Calculated properties

## Ni₂SSe₂ (R3̄m, #166), at 3 GPa
r2SCAN+rVV10 results
length of lattice vector a: 3.422 Å
cell length c: 22.77 Å
calculated density: 6.631 g/cm³
average nearest-neighbour interatomic distance: 2.343 Å
shortest S–neighbor distance in the first coordination shell: 2.422 Å
maximum first-shell S–neighbour separation r_max: 2.422 Å

## rhombohedral perovskite KNbO₃, -3% biaxial strain in the (11-20) plane
DD-RSH-CAM results
computed energy band gap: 4.5 eV